Calculated properties

Calculations on monoclinic TlBeGaCl₄ [P2₁/m, #11] with r2SCAN+rVV10 yield a ΔH_f of -1.33 eV atom⁻¹. With r²SCAN, we obtain for triclinic Er₂MnC₄ [P1̄, #2] an elastic constant C44 of 74.2 GPa, an elastic constant C55 of 61.0 GPa, an elastic constant C66 of 58.0 GPa, an elastic constant C14 of 8.6 GPa, an elastic constant C15 of -2.2 GPa and an elastic constant C16 of 9.1 GPa. With r²SCAN, we obtain for tetragonal Hf₃PdZn₂ [P4mm, #99] a Hf 5d partial density of states at the Fermi level per eV per Hf atom of 0.77, a Pd 4d partial density of states at the Fermi level per eV per Pd atom of 0.16 and a Zn 3d partial density of states at the Fermi level per eV per Zn atom of 0.015. With r2SCAN+rVV10, we obtain for triclinic C₁₅H₁₅F₃N₄O₂ [P1̄, #2] a distance to the convex hull of 266 meV per atom, a cohesive energy E_c of 4.91 eV atom⁻¹ and a mass per unit volume of 1.56 g cm⁻³. Calculations on monoclinic Ba₆PtAg₃ [P2₁/c, #14] with r²SCAN yield a N(E_F) including spin-orbit coupling of 0.67 per eV per atom. Calculations on Sc4AgInAl2 [R-3m] with r²SCAN yield a shortest Sc–Ag distance of 2.92 Å, a shortest Sc–Al distance of 2.92 Å and a shortest Sc–In distance of 3.00 Å. Calculations on monoclinic La₄Ag₂C [C2/m, #12] with r²SCAN yield a 5d-projected electron count per La site in the occupied bands of 2.1, a barycentre of the filled part of the La 5d band referenced to the Fermi energy of -1.51 eV, a 4f-projected electron count per La site in the occupied bands of 0.1, a barycentre of the filled part of the La 4f band referenced to the Fermi energy of -1.39 eV, a 4d-projected electron count per Ag site in the occupied bands of 9.7 and a barycentre of the filled part of the Ag 4d band referenced to the Fermi energy of -5.09 eV. With r²SCAN, we obtain for monoclinic Zr₃NiPd₃As₄ [Pm, #6] a Zr 4d partial density of states at the Fermi level per eV per Zr atom of 0.22, a Ni 3d partial density of states at the Fermi level per eV per Ni atom of 0.15, a Pd 4d partial density of states at the Fermi level per eV per Pd atom of 0.068, an As 4s partial density of states at the Fermi level per eV per As atom of 0.004 and an As 4p partial density of states at the Fermi level per eV per As atom of 0.062.